Formula & Symmetry & Theory & ΔHf [eV atom⁻¹] \\
\hline
tetragonal AgHg2GaSe4 (silver mercury gallium selenide) & I-42m & SOGGA & -0.28 \\